DFT results

Compound; Space group; Case; Method; Result
Cs2YAgF6; Fm-3m; -; PBE; calculated lowest direct bandgap 3.593 eV
rhombohedral ordered MgS0.5Se0.5; R-3m, No. 166; As_{S} center, 1 in 8; PBE+D3; "calculated widest DOS gap near the Fermi level EF 1.491 eV; calculated E_gap (HOMO-LUMO) 0.000 eV"
MoCr2Si6; C222; -; PET-OMat-S (machine-learned potential); ΔEf -0.4 eV/atom
monoclinic Ge5SiAsP5; Cm, No. 8; -; PBEsol+D3(BJ); calculated bandgap 0.3 eV